With MACE-MPA-0 (machine-learned potential), we obtain for rhombohedral ScSrBaSbO6 (#146) a lowest zone-centre optic mode frequency (negative when imaginary) of -32.35 cm-1.
With SevenNet-l3i5 (machine-learned potential), we obtain for rhombohedral CuAuF6 (#148) a lowest zone-centre optic mode frequency (negative when imaginary) of 93.96 cm-1.
Calculations on rhombohedral GaCu2AuMg4 (#166) with DFT (PBEsol) yield a lowest zone-centre optic mode frequency (negative when imaginary) of 55.20 cm-1.
With vdW-DF-C09, we obtain for trigonal Bi2Zn2Ba (#164) a lowest zone-centre optic mode frequency (negative when imaginary) of 31.64 cm-1.
With MACE-MPA-0 (machine-learned potential), we obtain for monoclinic Fe2CrTe4 (#12) a lowest zone-centre optic mode frequency (negative when imaginary) of 59.36 cm-1.
Calculations on monoclinic Mg4YLaCa2Si4 (#12) with MACE-MPA-0 (machine-learned potential) yield a lowest zone-centre optic mode frequency (negative when imaginary) of 33.52 cm-1.
Calculations on Mg2Hg2S3Se (R3m) with PET-OMat-S (machine-learned potential) yield a lowest zone-centre optic mode frequency (negative when imaginary) of 21.50 cm-1.
With SevenNet-l3i5 (machine-learned potential), we obtain for monoclinic ZnCuS2O8 (#12) a lowest zone-centre optic mode frequency (negative when imaginary) of 62.56 cm-1.
With PET-OMat-S (machine-learned potential), we obtain for rhombohedral AlFe4Hf3 (#166) a lowest zone-centre optic mode frequency (negative when imaginary) of 111.0 cm-1.
With PET-OMAD-S (machine-learned potential), we obtain for tetragonal ZrScP2 (#123) a lowest zone-centre optic mode frequency (negative when imaginary) of 131.8 cm-1.
Calculations on tetragonal AuCuCs2C4 (#123) with PET-MAD-S 1.6+D3(BJ) (machine-learned potential) yield a lowest zone-centre optic mode frequency (negative when imaginary) of 15.94 cm-1.
Calculations on monoclinic Li4Y4Se3STe4 (#6) with PET-MAD-S 1.6 (machine-learned potential) yield a lowest zone-centre optic mode frequency (negative when imaginary) of 40.37 cm-1.
With SevenNet-0 (machine-learned potential), we obtain for trigonal InCu2AgAu2 (#156) a lowest zone-centre optic mode frequency (negative when imaginary) of 30.63 cm-1.
With PET-OMat-S (machine-learned potential), we obtain for tetragonal Zn2PdIr2FeTi2 (#115) a lowest zone-centre optic mode frequency (negative when imaginary) of 98.13 cm-1.
With HSE06 hybrid DFT, we obtain for orthorhombic IrFeLaAsP (#21) a lowest zone-centre optic mode frequency (negative when imaginary) of 49.66 cm-1.
With SevenNet-0 (machine-learned potential), we obtain for rhombohedral GaW2C (#166) (remark: doubtful: it relaxed to a cell whose proportions differ from the given one's by over 8%) a lowest zone-centre optic mode frequency (negative when imaginary) of 75.27 cm-1.